Simulation summary

r2SCAN+rVV10 gives MgAl$_2$F$_8$ (C222) a cell volume per atom of 13.4 Å3/atom.

DFT-LDA gives LiTlI2 (I4/mcm) a formation enthalpy of -0.89 eV/atom.

HSE06 hybrid DFT gives Pb$_4$Er$_4$HgSe$_{11}$ (C2/m) (remark: 4f levels left out) a theoretical VBM–CBM gap of 2.01 eV.

r2SCAN meta-GGA gives La$_2$Cu$_2$I (P$\bar{6}$m2) a cell volume per atom of 27.7 Å3/atom.